Formula & Case & Method & Remark & Result \\
\hline
a-InGaZnO₄ at a low density of 5.53 g/cm³ & O atom (bonded to 1 Ga and 2 Zn at 1.84 to 1.93 Å), defect-free, quenched sample 5 & r2SCAN with semicore states & such values missed their lab check; a learned potential made the glass & quadrupole coupling C_Q of ¹⁷O 5.38 MHz \\
amorphous SiO2 with 4.1 OH per nm², carrying the product of Ru(chd)(CO)3 → Ru(chd)(CO)2* + CO & H2 adsorbed, 1.45 nm² cell & transition-state theory on ωB97M-V//r2SCAN+rVV10 & not checked against measurements; one patch of a glass that a learned potential made; the precursor's own reaction is doubtful; the slab has a lower form & log10 of the rate constant of molecular desorption in s⁻¹ (150 °C) 12.7; log10 of the rate constant of molecular desorption in s⁻¹ (250 °C) 12.6; log10 of the rate constant of molecular desorption in s⁻¹ (350 °C) 12.4; log10 of the rate constant of molecular desorption in s⁻¹ (450 °C) 12.4 \\